DFT-HSE06 gives Al-doped Ti$_{5}$Si$_{3}$(0001)/Si(111) interface (Al on Si site) (1.95×10¹⁴ cm⁻²) (remark: another sort of site lies lower; an idealized interface; the same calculation in r2SCAN failed its lab check) an n-type SBH of 0.76 eV and a Schottky barrier height to p-type material, φ$_{Bp}$ of 0.40 eV. DFT-r2SCAN gives Mo in place of Ti at the interface of C49-TiSi2(010) on Si0.5Ge0.5(001) (1.62×10¹⁴ per cm²) (remark: an idealized interface; this method failed its lab check) an n-type SBH of 0.35 eV and a Schottky barrier height to p-type material, φ$_{Bp}$ of 0.24 eV. r²SCAN with HSE06 band edges gives Pd$_{5}$B$_{2}$ in contact with Ge(001) (remark: this method failed its lab check) a Schottky barrier Φ$_{n}$ of 0.63 eV and a Schottky barrier Φ$_{p}$ of 0.02 eV. r²SCAN+rVV10 with HSE06 band edges gives the Hf-terminated SrHfO$_{3}$(010)/Zr(0001) interface a Schottky barrier Φ$_{n}$ of 1.40 eV.